DFT results

crystal  symmetry  functional  result
C5H12ClNO  P21/c  r2SCAN + SOC  magnitude of the valence-band spin splitting 0.00 meV; spin-splitting coefficient αVB 0.00 eV Å; magnitude of the conduction-band spin splitting 0.00 meV; conduction-band spin-splitting coefficient α 0.00 eV Å
CrNi₇  P4/mmm  r²SCAN  ΔHf 0.04 eV atom⁻¹